TaPtS5 in Cmcm was studied in r2SCAN+rVV10, where its layer exfoliation energy equals 19.3 meV/Å², its E_exf per atom equals 63 meV atom⁻¹, its N(E_F) of the monolayer equals 0.16 per eV per atom, its single-layer work function Φ equals 6.24 eV and its monolayer thickness excluding van der Waals radii equals 3.62 Å. Sr4S3 in No. 166 was studied in r2SCAN+rVV10, where its layer exfoliation energy equals 74.2 meV/Å², its E_exf per atom equals 165 meV atom⁻¹, its N(E_F) of the monolayer equals 0.50 per eV per atom, its single-layer work function Φ equals 3.62 eV and its monolayer thickness excluding van der Waals radii equals 10.56 Å.